{"formula": "wurtzite (B4) ZnO with a bare (10-10) surface", "case": "surface Zn atom (bonded to 3 O, and to N of the adsorbate; 0.1 Å below the adsorbate-free surface's top heavy atom; one of 2 alike) beside the adsorbed product of the step Hf(NEtMe)4 → Hf(NEtMe)3* + NEtMe*, 0.75 nm⁻² coverage", "xc": "r2SCAN ΔSCF on r2SCAN+rVV10 geometries", "remark": "its lab check passed, but had no case like this; the product may have lower forms", "Zn 2p3/2 chemical shift referenced to the substrate's own Zn 2p3/2 line [eV]": 0.36, "Zn 2p3/2 core-level shift excluding final-state screening, relative to the same line of the substrate [eV]": 0.49, "final-state (screening) contribution to the Zn 2p3/2 binding energy shift from the substrate line [eV]": -0.13}
{"formula": "clean surface of InGaZnO4 in the amorphous phase", "case": "surface Zn atom (bonded to 3 O, and to O of the adsorbate; 1.8 Å below the adsorbate-free surface's top heavy atom) beside intact adsorbed dicobalt hexacarbonyl tert-butylacetylene, 0.86 nm⁻² coverage", "xc": "r2SCAN ΔSCF on r2SCAN+rVV10 geometries", "remark": "its lab check passed, but had no case like this; one small patch, and a learned potential made the glass", "Zn 2p3/2 chemical shift referenced to the substrate's own Zn 2p3/2 line [eV]": 0.60, "Zn 2p3/2 core-level shift excluding final-state screening, relative to the same line of the substrate [eV]": 0.56, "final-state (screening) contribution to the Zn 2p3/2 binding energy shift from the substrate line [eV]": 0.04}